Task: estimate the LDA result for a two-dimensional (2D) nanosheet of Cu2VS4 (space group #111) (N = 2 layers).
Answer: DOS near EF (about ±0.2 eV) 0.735 states/eV per atom

Task: estimate the r²SCAN result for an I atom occupying a S lattice site (site 2 of 3) in Ag3PS4 (space group #31) (1-in-16 replacement).
Answer: total magnetization of the cell 1 μB and maximum spin magnetic moment on a single atom 0.215 μB

Task: estimate the GGA-PBEsol result for ordered BeHg0.5Zn1.5S3 (space group #5).
Answer: CBM effective mass 0.24 m_0

Q: What does LDA (VWN) give for Pt6PdSn (space group #123)?
A: The DOS near EF (about ±0.4 eV) is 1.023 states/eV per atom.

Task: estimate the HSE result for the (001) facet of VAlO3 (space group #11) (d_slab = 14.0 Å) (remark: not the ground state).
Answer: γ_surf 0.58 J m⁻²

Task: estimate the HSE result for a Ni atom occupying a Bi lattice site in Ba2BiTaO6 (space group #148) (1-in-4 replacement).
Answer: total magnetization of the cell 3 μB and maximum spin magnetic moment on a single atom 1.822 μB

Q: What does HSE give for a neutral native Ba interstitial in BaIrRhB2 (space group #119) (25-atom supercell, elemental reference states) (remark: doubtful: it includes the strain energy of another functional's geometry)?
A: The E_form is 4.25 eV.

Task: estimate the r²SCAN result for a Te atom occupying an As lattice site in ordered GaP0.5As0.25Sb0.25 (space group #17) (1-in-4 replacement).
Answer: lattice parameter a 5.759 Å, unit-cell edge length b 11.33 Å, unit cell dimension c 5.733 Å, mean distance between the dopant and its 4 nearest neighbours 2.676 Å and change in average atomic volume 2.345 %

Q: What does r²SCAN give for a neutral Ni-on-Ga antisite (12-fold site) in UNiGa5 (space group #123) (cell size N_atoms = 28) (remark: not the ground state)?
A: The DOS near EF (about ±0.4 eV) is 0.535 states/eV per atom, the spin polarization near the Fermi level is 23.42 % and the maximum spin magnetic moment on a single atom is 2.115 μB.

Task: estimate the LDA result for V2Pd3Au3 (space group #69) (remark: doubtful: it includes the strain energy of another functional's geometry).
Answer: excess enthalpy over a mechanical mixture of Pm-3m VPd3 and Pm-3m VAu3 -8.217 meV/atom

Q: What does PET-OMAD-S (machine-learned potential) give for the (110) facet of Sr4YTe5 (space group #87) (d_slab = 14.5 Å)?
A: The γ_surf is 0.47 J m⁻².

Q: What does HISS give for a Ta atom occupying a Sn lattice site in A15 Mo3Sn (space group #223) (1-in-8 replacement)?
A: The DOS near EF (about ±0.4 eV) is 0.442 states/eV per atom.